First-principles data

When Ni2PdRuB2 (Fmm2) is calculated with PBEsol+DMFT, the largest lasting moment of a d shell in the paramagnet is 0.162 μB, the largest instantaneous moment of a d shell is 1.528 μB and the mass enhancement of the quasiparticles is 1.336.
When VNbCu2O6 (R3) is calculated with EV93 (remark: doubtful), the mean electron effective mass is 2.22 m_e.
In experiments on Lu (P63/mmc), the band gap is 0 eV (a metal, no gap). We ran vdW-DF2 on Lu (P63/mmc) and found that its calculated band gap is 0.00 eV.
We ran WC on Cu4Pd4La3 (Immm) and found that its density of states within about 0.4 eV of the Fermi level is 0.456 states/eV per atom.